Computed values

Within r²SCAN+U, a (010)-oriented surface of monoclinic zirconium vanadium oxide (ZrVO4) in P2/c is found to have a ΔE_ads(H2O) at a metal/metalloid cation site of -1.04 eV, a ΔE_ads(CO) at a metal/metalloid cation site of -0.36 eV and an adsorption energy difference (CO minus H2O) at a metal or metalloid cation site of 0.68 eV.